crystal, symmetry, theory, remark, ΔE_f [eV atom⁻¹]
SrCoGaO6, P312, GGA-PBEsol, "doubtful: the run may have ended in a false, metastable or unconverged electronic or spin state", -1.29
La2C2N4ClF, Pm, r²SCAN, -, -1.70